## GeSiS2Se2 (space group C2), C2 order with 50% unlike pairs
HSE06 results
remark: doubtful: it includes the strain energy of another functional's geometry
energy per atom referenced to the C2-ordered phase with 67% unlike pairs: 0.985 meV/atom

## monoclinic SnGe2O6 (space group C2, No. 5), C2 order with 33% unlike pairs
HSE06 results
remark: doubtful: it includes the strain energy of another functional's geometry
energy per atom referenced to the C2-ordered phase with 67% unlike pairs: 10.63 meV/atom

## monoclinic selenium disulphide (space group C2, No. 5), P1 order with 33% unlike pairs
PET-OMAD-S+D3(BJ) (machine-learned potential) results
remark: doubtful: it relaxed to a cell whose proportions differ from the given one's by over 8%
energy per atom referenced to the C2-ordered phase with 67% unlike pairs: -11.97 meV/atom